Calculated properties

compound & symmetry & functional & result \\
\hline
RuSF & P3m1 & LDA & average DOS within approximately ±0.2 eV of the Fermi level 1.002 states/eV per atom; mean carrier speed at the Fermi energy 1.406 10⁵ m/s; spin polarization near E$_F$ -14.86 %; maximum atom-resolved spin moment 0.233 μ_B \\
Ti2CuAl & Pmmm & HSE & average DOS within approximately ±0.2 eV of the Fermi level 0.618 states/eV per atom; mean carrier speed at the Fermi energy 4.296 10⁵ m/s \\